Simulation summary

formula  symmetry  case  functional  remark  result
barite (barium sulfate)  -  -  HSE06  -  calculated smallest direct gap 8.30 eV
Cu6CdFe2Sn3S12  I-4, no. 82  (112) facet  r²SCAN  may be polar  specific surface energy 0.5 J m-2